DFT results

| formula | space group | theory | computed energy gap minus the level depth of the self-trapped hole polaron [eV] |
|---|---|---|---|
| Rb2GeS3 | C2/m | derived from HSE06, and from the study of self-trapping (r2SCAN+rVV10, with the carrier's self-interaction removed) | 2.30 |
| Li5Ag3Be4F16·4H2O | P1 | derived from HSE06, and from the study of self-trapping (r2SCAN, with the carrier's self-interaction removed) | 0.68 |
| Li2La8Si6O24(O2) | P3 | derived from HSE06, and from the study of self-trapping (r2SCAN, with the carrier's self-interaction removed) | 1.80 |
| Cs2TeBr2F4 | P-1 | derived from HSE06, and from the study of self-trapping (r2SCAN, with the carrier's self-interaction removed) | 1.68 |